scalar-relativistic LDA predicts that an isolated system of one neutral lutetium atom and one neutral lead atom (lowest electronic state found, classical scattering by the repulsive part of the potential, by centre-of-mass energy) (remark: not checked against measurements) has a σm at 100 eV of 5.83 Å², a σm at 300 eV of 3.80 Å², a σm at 1000 eV of 2.24 Å² and a σm at 3000 eV of 1.31 Å².